Simulation summary

1. the reaction Ru(tmm)(CO)* → Ru(tmm)* + CO* on Ru(10-15), tmm: trimethylenemethane: rev-vdW-DF2 Ru-C distance in the transition state (breaking bond) 2.66 Å, magnitude of the transition state's imaginary frequency (rigid slab) 131 cm-1, net Bader charge on the adsorbate in the transition state -0.59 e, zero-point correction to the forward barrier -0.03 eV